DFT results

Calculations on Ba2SrUO6 in R-3 (wavelength: 193) with HSE06 yield a HSE06 refractive index at 193 nm of 2.20 and a double refraction at 193 nm calculated from HSE06 hybrid-functional bands of 0.037.